Simulation summary

Crystal; Case; Functional; Remark; Quadrupole coupling C_Q of ¹⁷O [MHz]
amorphous In-Ga-Zn-O (In:Ga:Zn = 4:2:3); "O atom (bonded to 3 In; 2.73 Å from the defect) at interstitial H (charge -1; as H on metal; nearest metals In at 1.9 Å, In at 2.1 Å, In at 3.0 Å, Zn at 3.3 Å and Ga at 3.6 Å)"; LAK on r2SCAN geometries; "such values missed their lab check; a learned potential made the glass; usually not the lowest form at this charge"; 4.71